According to HSE06-D3(BJ)//r²SCAN+rVV10, the etch step (*NH)(*O)2SiF + HF(g) + HF(g) → (*NH)(*O)SiF2 + *OH + HF(g) (HF breaking the Si-O back bond, with a second HF as the proton's relay; NH in place of one of the site's O neighbours) on OH-terminated SiO2(101) (α-cristobalite, single silanols, 4.9 OH nm⁻²) (computational cell spanning 1.63 nm² in the surface plane) has a calculated pre-reaction bandgap of the thin slab with surface states of 6.91 eV, an energy of the highest occupied state of the initial slab, referenced to vacuum of -8.25 eV, a slab conduction band minimum (CBM) including surface states, relative to vacuum, before reaction of -1.34 eV, a calculated thin-slab bandgap (transition state, surface states included) of 7.07 eV, a calculated electronic band gap of the thin slab model at the end of the step, including surface states, with any evolved gas removed of 7.45 eV and a highest occupied eigenvalue of the reacted slab, referenced to the vacuum level, with no gas-phase products present of -8.96 eV. According to r²SCAN+rVV10, S substituting for Si at the coincidence interface of tetragonal MoSi2(110) with two sheets of graphene (substituting on the most compressed Si site, one solute atom per 0.71 nm², matched at 4:13 surface cells, rotated by 13.9°, graphene strained by 2.1% and 1.8%) (remark: not checked against measurements; an idealized interface, with no sites tried inside the graphene) has a solute segregation energy, referenced to a substitutional site in bulk MoSi2 (negative values favour segregation) of -0.58 eV. According to rev-vdW-DF2, the (100) facet of pentamolybdenum trisilicide (space group I4/mcm, no. 140) (outer planes as cut: Si2/Mo2/Mo2Si2/Mo2 at depths of 0.0/0.9/1.6/2.4 Å, axes: 9.7 × 9.7 × 4.9 Å) (remark: not checked against measurements) has a work function of 5.1 eV. At the PBE0-D3(BJ)//ωB97X-D3(BJ) level, gaseous TaI5 (name: tantalum pentaiodide) (remark: not checked against measurements; includes a large, rough spin-orbit shift) shows an IE_v of 8.38 eV. At the r²SCAN with HSE06 band edges level, the As_Al defect in YAG (yttrium aluminium garnet) (space group Ia-3d, no. 230) (16a site, CN = 6 (O), d_avg = 1.92 Å) (remark: such peaks were too low in GaN) shows a free-to-bound emission peak (radiative hole capture, initial q = 0) of 1.87 eV. At the r²SCAN-D4//ωB97X-D3(BJ) level, the gas-phase ion-pair formation e⁻ + AuMe3(PMe3) → AuMe3⁻ + PMe3⁺ + e⁻ (remark: not checked against measurements) shows an Eth (thermochemical, 0 K) of 8.16 eV. At the RPA on r²SCAN's orbitals level, potassium interstitial in amorphous LaAlO3 (in charge state +1, mean value across supercells) (remark: not checked against measurements; a learned potential made the glass; from 1 of 2 cells) shows an Em − Em(r2SCAN) for migration 10 Å from the lowest site of 0.08 eV. According to HSE06 on r²SCAN+rVV10 geometries, the tetragonal polymorph of HfO2 (P42/nmc) with cerium replacing 6.25% of the host cations (epitaxially strained to the (111) plane of the polar phase at +1% biaxial strain, in its own lowest-energy orientation, single Hf30Ce2O64 SQS) (remark: not checked against measurements; the tetragonal cell is distorted, and is tetragonal only on average) has a highest occupied state relative to that of the polar Pca2_1 film (anion alignment) of -0.05 eV and a ΔE_CBM vs polar Pca21 film (anion alignment) of 0.02 eV. According to CCSD(T)//ωB97X-D3(BJ), the electron-induced heterolytic cleavage GeFI → GeI⁺ + F⁻ in the gas phase (remark: not checked against measurements) has an Eth (thermochemical, 0 K) of 9.10 eV. According to scalar-relativistic r²SCAN, the He–Si pair (neutral atoms, isolated) (most stable electronic state found, E = 0 for the dissociated atoms) (remark: not checked against measurements) has an interatomic potential at 0.25 Å of 466.1 eV, an interatomic potential at 0.3 Å of 331.1 eV, an interatomic potential at 0.35 Å of 247.2 eV, an interatomic potential at 0.4 Å of 189.2 eV, an interatomic potential at 0.45 Å of 145.7 eV and an interatomic potential at 0.5 Å of 112.2 eV. At the optB88-vdW//rev-vdW-DF2 level, the surface reaction SiICH2CHCH2(a) → CH2CHCH2(a) + SiI(a) over Si-terminated PtSi(011) (axes b < a < c) (remark: not checked against measurements) shows a ΔE_rxn (species adsorbed separately) of 0.29 eV. At the ωB97M-V//ωB97X-D3(BJ) level, the reaction InI(g) → In(g) + I(g) (remark: not checked against measurements) shows a 0 K bond dissociation energy of 3.11 eV. At the harmonic transition-state theory on optB88-vdW//rev-vdW-DF2 level, bond scission in HCOOH* to give HCO* and OH* on Ru(0001) with a pre-existing CO adlayer of density 9.8 nm⁻² (1.02 nm² of surface per periodic cell) (remark: the same calculation in rev-vdW-DF2 missed its lab check on clean surfaces' barriers; the barrier may be too high, as the path starts above the reactants' lowest state; any barrier to entering the layer is left out) shows a common logarithm of the reaction probability per surface collision from the gas phase at 300 °C, layer blocking not included of -3.7. At the LC-ωPBE-D3(BJ)/SMD//B3LYP-D4 level, the aqueous reaction SiF2(NH2)(N(SiH3)2) + H3PO4 → SiF2(NH2)(OP(O)(OH)2) + SiH3(NHSiH3) (1 M in pure H2O, no dissociation, no explicit solvent waters) (remark: checked against only a few measurements) shows a Gibbs free energy change for the reaction at 25 °C of -24.3 kJ/mol. At the r²SCAN+rVV10 with HSE06 band edges level, the Sb_B defect in hexagonal boron nitride shows a zero-phonon transition energy for hole capture by the q = -2 defect of 4.77 eV, an E_rel (h⁺ capture at q = -2) of 1.14 eV, an average phonon energy ⟨ħω⟩ for hole trapping at a defect of charge -2 of 70 meV, a classical barrier height Eb for nonradiative h⁺ capture at q = -2 of 2.89 eV and a 300 K emission peak width (FWHM) for capture of a VBM hole by the -2 charge state of 0.71 eV. According to optB88-vdW//rev-vdW-DF2, the CH3CCHC(CH)O + O → CH3CCHC(C)O + OH reaction with all species adsorbed on Mo(321) (remark: the same calculation in rev-vdW-DF2 missed its lab check) has a transition-state energy relative to the separately adsorbed reactants of 1.19 eV. At the r²SCAN+rVV10 level, H2S adsorbed at the bare (0001) face of α-Al2O3 (adsorbed without dissociation, 0.73/nm²) (remark: at best metastable, as a reacted form is lower in r2SCAN+rVV10) shows a shortest S-Al bond length between adsorbate and surface of 2.44 Å, a minimum H-bond length, adsorbate S-H···O (H···acceptor distance) of 2.04 Å and a maximum adsorption-induced S–H bond length change of 0.032 Å. At the r²SCAN+rVV10//rev-vdW-DF2 level, the reaction cyclo[C(CH2CH3)(SiI)CHCHCHCH]* → cyclo[C(CH2CH3)(Si)CHCHCHCH]* + I* on Si-terminated NiSi2(111) (remark: not checked against measurements) shows a ΔE_rxn (species adsorbed separately) of -0.03 eV. At the PBE0-D3(BJ) level, gaseous Mn(SiH3)(CO)5 shows a Mn-Si bond distance, center to ligand of 2.423 Å, a d_min(Mn-C), central atom to ligand of 1.811 Å, a longest Mn–C coordination distance at the Mn center of 1.829 Å, an intrinsic atomic orbital charge on the central Mn of 0.38 e and a Bader charge of the central Mn atom of 0.78 e. At the ωB97X-D3(BJ) level, gaseous SeOF (name: fluorooxoselenium) shows an energy of zero-point vibrations of 0.124 eV. At the r²SCAN ΔSCF on r²SCAN+rVV10 geometries level, an F atom (in F5W; bonded to W; accepting an H bond from O; one of 4 alike) of the adsorbed product of the step O-H* + WF6 → O-WF5* + HF on amorphous InGaZnO4 with 6.9 OH per nm² (coverage 0.86 per nm²) (remark: its lab check passed, but had no case like this; one small patch, and a learned potential made the glass; the surface is metastable, as it has a lower form; the product may have lower forms) shows a F 1s BE (vs. E_vac of the adsorbate-free surface, one-point calibration to experiment) of 689.96 eV. According to r²SCAN + T-matrix and Boltzmann transport, the F_O defect in monoclinic hafnium(IV) oxide (threefold-coordinated O site, -1 charge state, free-carrier scattering neglected, defect concentration 1×10²⁰ cm⁻³, directionally averaged) (remark: this method missed its lab check on dopants that give free carriers; the defect's scattering is probably a little low; the change in the bonds probably reaches beyond the atoms calculated; the host's anharmonic force constants fit less well than usual; sensitive to a small gap between the defect's levels) has a κL (300 K, defect IFC perturbation only) of 11.2 W/(m K). At the HISS level, a Ga dangling bond (backed by three N) with Si in place of the Ga near the interface of Al2O3 on Al0.25Ga0.75N(0001) (0.8 Å into the Al0.25Ga0.75N from interface 1, the Ga face, (0001), of Al0.25Ga0.75N against Al2O3) (remark: one site in one model; the defect moves or rebonds away from this site; its depth differs with its charge; the same calculation in HSE06 missed its lab check) shows a +2/+1 trap level above the Al0.25Ga0.75N valence band edge of 2.81 eV. At the ωB97M-V//ωB97X-D3(BJ) level, the PtF5⁻ + F dissociation channel of electron attachment to an isolated PtF6 molecule (remark: not checked against measurements; far from the other functionals) shows an Eth (thermochemical, 0 K) of -4.00 eV. According to HSE06 on r²SCAN geometries, an In atom (neighbours O at 2.15, 2.17 and 2.18 Å; H at 1.96 Å; nearest metal In at 2.99 Å; 1.79 Å from the defect) with the most spin in its sphere at an O vacancy holding one H (charge 0; as H on metal; the missing O was bonded to 2 In and 1 Zn; nearest metals In at 1.8 Å, Zn at 2.0 Å, In at 2.2 Å, In at 3.5 Å and Ga at 3.5 Å) in amorphous In-Ga-Zn oxide (In:Ga:Zn = 4:2:3) (remark: a learned potential made the glass; it may ionize in a larger cell; this form is never the stable one in HSE06) has an integrated s spin density within the atom's PAW sphere of 0.087 electrons, a p-orbital spin population in the atom's PAW sphere of 0.053 electrons and a d contribution to the atomic spin moment inside the PAW sphere of 0.012 electrons. At the r2SCAN meta-GGA level, O vacancy with added F near the amorphous Al2O3/amorphous In3GaZn2O8 interface (within non-crystalline Al2O3, 0.4 Å from interface no. 2) (remark: one site in one model; a nearby site is lower; a lower state of another sort isn't counted; includes a wider rearrangement of the stack; a lower structure may be missing; not checked against measurements) shows a reaction energy for defect passivation using F2 molecules as source or sink of atoms, Fermi level at the middle of the amorphous In3GaZn2O8 band gap (exothermic negative) of -3.87 eV and a defect passivation energy using HF precursor, 1/2 H2 released, mid-gap Fermi level of amorphous In3GaZn2O8 (negative = energy released) of -1.05 eV. According to HISS, a trivalent silicon defect bonded to three oxygen atoms near the interface of SiO2 on the polar faces of 4H-SiC (4.6 Å into the amorphous SiO2 from interface 1, the Si face, (0001), of 4H-SiC against SiO2, total charge 0, reaction: Si• + HF → Si-F + H) (remark: one path at one site in one model; the released atom ends up bonded, not free; an end point may not be fully relaxed; not checked against measurements) has a final-state energy on the reaction path, measured from the unreacted neutral dangling bond and isolated HF of -3.58 eV and a reaction energy referenced to isolated reactants, with the products fully separated of -1.09 eV. According to r²SCAN+rVV10, a surface Al atom (bonded to 3 N, and to N of the adsorbate; level with the adsorbate-free surface's top heavy atom; one of 2 alike) beside reacted SiH(NMe2)3 (split into C4H13N2Si (on Al and N) and C2H6N (on Al)) on clean (10-10) surface of AlN (surface coverage 1.08 nm⁻²) (remark: other products may be lower) has a distance from Al to its nearest bonded N neighbour of 1.79 Å, a maximum bond distance r_max(Al–N) of 1.89 Å and an aluminum–nitrogen bond distance to the adsorbate of 1.99 Å. At the DD-RSH-CAM level, the Ga_C defect in 4H-carborundum (space group P6_3mc, no. 186) (Wyckoff 2b site, 4-fold coordinated by Si, mean neighbour distance 1.88 Å) shows a shortest Ga–Si bond length, q = +3 of 2.27 Å, an off-center displacement of Ga (charge state +3) of 0.08 Å, a shortest Ga–Si bond length, q = +2 of 2.26 Å, an off-center displacement of Ga (charge state +2) of 0.01 Å, a shortest Ga–Si bond length, q = +1 of 2.18 Å and an off-center displacement of Ga (charge state +1) of 0.07 Å. According to HSE06 hybrid DFT, the Al_Si–S_Si complex in elemental silicon-I (charge 0, spin 1/2, about Cs symmetry, nucleus: Si with 4 Si at 2.35 to 2.36 Å, 5.78 Å from the atom with the most spin) has an atomic spin population (Voronoi partitioning) of 0.015 electrons, a PAW-sphere s spin population of the atom of 0.003 electrons and a p-orbital spin population in the atom's PAW sphere of 0.004 electrons. At the r²SCAN+rVV10 level, monoclinic (P21/c) Hf0.5Zr0.5O2 with Al on 12.5% of the cation sites, Si on 6.25% of the cation sites and compensating vacancies on 3.12% of the O sites (stress-free, one quasi-random Hf13Zr13Al4Si2O62 cell) (remark: not checked against measurements) shows an average ion-clamped dielectric constant ε∞ of 4.37. At the transition-state theory on r²SCAN+rVV10 level, the reaction [C5H14NSi]* + AlEt3 → Et* + [C5H14NSi]AlEt2* (AlEt3 = triethylaluminium) at a full inhibitor layer of (dimethylamino)trimethylsilane (bound by SiMe3(NMe2) → SiC5H14N* + ½ H2; 2.0 per nm²) on bare W(110) (1.48 nm² cell, gas at 10 Pa) (remark: not checked against measurements; with estimated vibrations) shows a log10(A / s⁻¹) for the reaction from the adsorbed state at 250 °C of 10.8 and a log k (base 10, k in s⁻¹) for the surface reaction from the adsorbed state at 250 °C of -7.5.